Computed values

compound	system	method	Ge-H distance at the transition state (a bond that the reaction forms) [Å]	scissile Ge–H bond length in the transition structure [angstrom]	TS bond distance of the Ge–Ge bond cleaved in the reaction [angstrom]	lower bound on the imaginary frequency of the transition state [cm^-1]
Ge(111), with one H on each top Ge atom	etch step (*Ge)GeH(OH)2 → *GeH + Ge(OH)2(g) (Ge(OH)2 leaving), 1.25 nm² cell	r2SCAN+rVV10	1.92	1.77	2.51	296